Simulation summary

Crystal	Symmetry	System	Functional	Remark	Result
Si dangling bond back-bonded to three C atoms near the SiO2/4H-SiC(11-20) interface	-	0.8 Å into the 4H-SiC from interface 2, total charge +1, reaction: Si-H + H on an anion → bare Si + H2	r2SCAN + harmonic transition-state theory	one path at one site in one model; the H2 is bound to the site; only H's modes are counted; no tunnelling; the same calculation in HSE06 missed its lab check	KIE (k_H/k_D) of the forward reaction at 125 °C 3.3; KIE (k_H/k_D) of the forward reaction at 400 °C 2.3; ratio of reverse rate constants for H and D, k_r(H)/k_r(D), at 125 °C 1.6; ratio of reverse rate constants for H and D, k_r(H)/k_r(D), at 400 °C 1.6
amorphous Al2O3 with 7.2 OH per nm²	-	reaction O-H* + SiMe2(nBu)(NMe2) → O-SiMe2(nBu)* + HNMe2 (SiMe2(nBu)(NMe2) = butyl(dimethylamino)dimethylsilane), 2.22 nm² cell	r2SCAN+rVV10	one patch of a glass that a learned potential made; the slab has a lower form	q_Bader of the reacting O atom at the transition state -1.70 e; q_Bader of the reacting H atom at the transition state 0.47 e; q_Bader of the reacting Si atom at the transition state 2.98 e; q_Bader of the reacting N atom at the transition state -1.20 e
AlN (aluminium nitride)	#216	Se_N at the (111) intrinsic stacking fault, q = +1, with respect to the same defect in the bulk on the polar fault's low-energy side	PBEsol on rescaled r2SCAN geometries (VASP)	not checked against measurements; uncertain by about 0.02 eV from the potential step across the fault	site energy at 0.3 Å from the fault center toward the anion face (hexagonal stacking) 0.518 eV; relative energy of the site with local hexagonal stacking 2.2 Å from the fault midplane on the cation-face side 0.132 eV; segregation energy in a cubic-stacked layer 4.7 Å from the fault centre towards the cation face -0.116 eV
HfSiO4	I41/amd	vacancy of Hf next to interstitial H, charge -3, C1 symmetry, local vibrational mode: the only one, mainly a stretch of O-H	PBEsol at r2SCAN's lattice	-	harmonic wavenumber 3337 cm-1
ruthenium–tungsten neutral-atom pair in isolation	-	unrestricted formalism, lowest electronic state obtained	scalar-relativistic MP2	less sure, as one determinant describes the pair poorly; unlike r2SCAN's	twice the total spin projection (2S_z) at 2 Å 0.00
aqueous [Ce(SO4)2(H2O)6]⁻	-	tricapped trigonal prismatic, doublet, ligand bound by 3 sulfuryl O; ligand, in any protonation state: sulfate	ωB97M-V/SMD//B3LYP-D4 with 12 explicit outer waters	-	total outer-water charge (IAO) 0.00 e
the reaction RuH2(PF3)4* → RuH(PF3)4* + H* on Ru/Si-terminated CsCl-type RuSi(110)	-	-	rev-vdW-DF2	-	Ru–H distance in the transition state, breaking bond 2.68 angstrom; transition-state imaginary-mode wavenumber with immobile slab atoms, sign dropped 142 cm-1; q_ads(TS), net Bader charge -0.18 e; zero-point energy contribution to the forward activation barrier -0.02 eV
gas-phase dissociative electron attachment e⁻ + Hthd → (CH3)3CC(O)CHC(OH)C(CH2)(CH3)2 + H⁻	-	parent molecule: 2,2,6,6-tetramethyl-3,5-heptanedione (enol)	PBE0-D3(BJ)//ωB97X-D3(BJ)	not checked against measurements	thermochemical threshold E_th(0 K) 3.60 eV
amorphous Ta2O5 with 4.7 OH per nm²	-	HfCl4 adsorbed on a full inhibitor layer of acetic acid (bound by AcOH + OH* → C2H3O2* + H2O; 3.9 per nm²), 1.27 nm² cell, gas at 10 Pa	transition-state theory on HSE06-D3(BJ)//r2SCAN+rVV10	not checked against measurements; one patch of a glass that a learned potential made; the slab has a lower form; with estimated vibrations	log10 of the equilibrium site occupancy (fraction of sites) by the intact molecule at 250 °C, neglecting reactions 0.0
RuAl (ruthenium monoaluminide)	#221	unsupported nanowire of diameter 0.81 nm with its axis along [111], made, 20 atoms per unit cell, composition Al10Ru10, T = 300 K, transport along the wire axis	PBEsol on rescaled r2SCAN geometries	not checked against measurements; functionals differ widely on its moments	G_ball (ΔE_F = -0.2 eV) 3.29 G₀; G_ball (ΔE_F = -0.1 eV) 2.33 G₀; G_ball (ΔE_F = +0.1 eV) 4.19 G₀; G_ball (ΔE_F = +0.2 eV) 2.66 G₀
interstitial O in amorphous In-Ga oxide (In:Ga = 3:1)	-	-	HSE06 (relaxed in HSE06)	a learned potential made the glass; not checked against measurements, and a related check on crystals missed	site-to-site standard deviation of the 0/-2 thermodynamic transition level 0.15 eV; site-to-site standard deviation of the 0/-1 thermodynamic transition level 0.23 eV; site-to-site standard deviation of the -1/-2 thermodynamic transition level 0.24 eV; standard deviation across defect sites of the 0/-2 thermodynamic transition level measured from the valence band edge 0.12 eV; standard deviation across defect sites of the 0/-1 thermodynamic transition level measured from the valence band edge 0.22 eV; standard deviation across defect sites of the -1/-2 thermodynamic transition level measured from the valence band edge 0.21 eV
β-Si3N4(0001) with 6.0 NH2 and 6.0 NH per nm²	-	C atom (in C6H16HfN2; bonded to 3 H and C; one of 2 alike) of the adsorbed product of the step N-H* + N-Hf(NEtMe)3* → (N)2Hf(NEtMe)2* + HNEtMe (earlier: Hf(NEtMe)4 binds at N-H and loses NEtMe as HNEtMe), coverage 0.67 per nm²	HSE06 ΔSCF on r2SCAN+rVV10 geometries	not checked against measurements; the product may have lower forms	C 1s binding energy shift relative to C bonded to 3 H and one C in gas-phase Hf(NEtMe)4 -1.21 eV
bare Mo(110)	-	reaction C6H13* → C6H12 + H* at a full inhibitor layer of hexanethiol (bound by HexSH → C6H13* + S* + ½ H2; 2.6 per nm²), 1.54 nm² cell	RPBE//r2SCAN+rVV10	r2SCAN+rVV10 missed its lab check on layers' densities and losses	kinetic barrier 0.37 eV; reaction energy excluding product desorption 0.10 eV; reaction energy including product desorption -0.34 eV; ΔE_des (gaseous product) -0.45 eV
ScAl7N8	#8	indium atom occupying an aluminum lattice site (In_Al), ordered compound, not a random alloy, Wyckoff site 2a, 4 × N at d_avg = 1.91 Å	hybrid DFT (HSE06)	a charge may not be stable; the host's gap may be too narrow	acceptor ionization energy (0/−1) 5.17 eV; E_c − ε(0/−1) 0.21 eV; ε(−1/−2) − E_v 5.20 eV; E_c − ε(−1/−2) 0.18 eV
surface reaction SiHF_ads → SiF_ads + H_ads on single-crystal Rh(111)	-	-	optB88-vdW//rev-vdW-DF2	the same calculation in rev-vdW-DF2 missed its lab check; the saddle is mainly another motion than the bond's breaking	activation energy from the adsorbed reactant 0.02 eV
CO2 adsorbed on α-quartz SiO2(0001) with 9.7 geminal silanols per nm²	-	coverage 0.70 per nm², intact	r2SCAN+rVV10	-	shortest adsorbate-surface C(ads)···O(surf) contact (non-bonded) 2.91 angstrom; largest C-O bond length change, adsorbed minus free molecule 0.003 angstrom
the aqueous equilibrium [Cr(H2PO4)(H2O)5]²⁺ ⇌ [Cr(HPO4)(H2O)5]⁺ + H⁺	-	ligand, in any protonation state: phosphate	r2SCAN-D4/SMD//B3LYP-D4 with no outer waters and a literature proton hydration energy	the same calculation in ωB97M-V/SMD missed its lab check; the method's mean absolute error on like measurements is 4.0 log units	−log₁₀ K_a (T = 25 °C) -3.1
PH3/(2×2)-O/Ru(0001) with a quarter monolayer of hcp-site O	-	intact molecule, surface coverage 0.99 nm^-2	vdW-DF2	not checked against measurements; at best metastable, as a reacted form is lower in r2SCAN+rVV10	adsorption energy, negative when adsorption is favourable -1.29 eV
O vacancy with 2 N in place of 2 O beside it near the interface of amorphous HfO2 on amorphous InGa3Zn2O8	-	distance from interface 1 into the amorphous InGa3Zn2O8: 0.7 Å	hybrid DFT (HSE06)	one site in one model; the defect moves or rebonds away from this site; this method missed its lab check	isotropic 14N hyperfine splitting constant of the atom bearing the most spin density, in the +4 charge state 26.1 MHz
gallium zinc oxide (amorphous, 1 Ga per 2 Zn)	-	Zn atom (neighbours O at 1.92, 1.94, 2.01 and 2.02 Å; nearest metal Zn at 2.74 Å), defect-free, melt-quenched sample 1	HSE06 ΔSCF on r2SCAN geometries	not checked against measurements; a learned potential made the glass	E_B(Zn 2p) − ⟨E_B(Zn 2p, defect-free film)⟩ 0.35 eV
CH3CHNCH3(ads) → CH3CNCH3(ads) + H(ads) on NiAl(110) with mixed Al/Ni termination	-	-	harmonic transition-state theory on RPBE//rev-vdW-DF2	-	log10(k_1/s⁻¹), forward step, T = 200 °C 1.5; log10(k_1/s⁻¹), forward step, T = 300 °C 3.1; log10(k_1/s⁻¹), forward step, T = 400 °C 4.3; log10(k_rev/s⁻¹) at 300 °C, per site at unit coverages 6.9; log10 γ at 300 °C, γ = reaction probability per gas-surface collision -11.6
D513 Cu2Al3(11-20) with a flat, clean surface	-	surface area per cell: 142 Å²	DFT (r2SCAN)	not checked against measurements	share of surface-reflected electrons that conserve k∥ 1; interband reflection probability of electrons 0.07
reaction Pt(CH3)2(cod)* → Pt(CH3)2* + cod* on Si-terminated PtSi(011) (axes b < a < c)	-	cod: 1,5-cyclooctadiene	harmonic transition-state theory on r2SCAN+rVV10//rev-vdW-DF2	the same calculation in rev-vdW-DF2 missed its lab check on barriers; a pose with a barely broken bond is lower; it probably has a faster way to split; DFT didn't follow the whole path; the saddle is mainly another motion than the bond's breaking	log10(k_rev/s⁻¹) at 300 °C, per site at unit coverages -6.4
Si(110) surface with each topmost Si atom capped by one hydrogen atom	-	reaction Si-H* + SnCl4 → Si-Cl* + SnHCl3, supercell area of 1.25 nm²	HSE06-D3(BJ)//r2SCAN+rVV10	r2SCAN+rVV10 missed its lab check on barriers	activation energy E_a referenced to the adsorbed state 1.40 eV; E_TS relative to the separated reactants 0.91 eV